Simulation summary

Compound & Symmetry & Case & Functional & Minimum effective mass of holes over all directions at the HSE06 level [m₀] & m_h* in the heaviest direction (HSE06) [m₀] & Assured DOS mass m_d* for holes from HSE06 [m₀] & Valence band complexity factor N_v*K* from HSE06 & Assured HSE06 complexity factor for holes & Minimum vertical separation between the two highest valence bands near the VBM (HSE06) [eV] \\
\hline
Be4CdTe5 & I-4, #82 & carriers: holes & HSE06 & 0.44 & 0.45 & 0.68 & 1.9 & 1.9 & 0.01 \\